Within DFT-HSE06, Cu2CdI4 [P-42m] is found to have a formation energy from the elements of -0.6 eV atom⁻¹.
Mo2WS2Se4 [Cm, no. 8] (+2.4% [010] uniaxial strain) was studied in rVV10, where its minimum optical phonon frequency ω_min at the Γ point (imaginary modes negative) equals 89.35 cm-1.
Ga3Al3P2Sb4 [P3m1] (-0.75% uniaxial strain along [11-20]) was studied in PET-OMat-S (machine-learned potential) (remark: without LO-TO splitting), where its ω_max(Γ) equals 404 cm-1.
Within DFT-r2SCAN, PbZrO3 (lead zirconate) [Imma, no. 74] is found to have a calculated VBM–CBM gap of 2.6 eV.
ZrPtSe3Te [P3m1] was studied in r2SCAN+rVV10 (remark: without LO-TO splitting), where its ω_max(Γ) equals 254 cm-1.
wurtzite AlN [P63mc] (-3.6% biaxial strain in the (10-10) plane, other dimensions held) was studied in PBEsol+D3(BJ), where its elastic strain energy equals 44.04 meV atom⁻¹ and its mean in-plane stress (negative in compression) equals -19.82 GPa.
Within optPBE-vdW, RbK3O2 [P-4m2] is found to have a formation energy from the elements of -1.2 eV atom⁻¹.
Within DFT-PBEsol, SnCa4As [P4/mmm, no. 123] is found to have a formation energy from the elements of -0.8 eV atom⁻¹.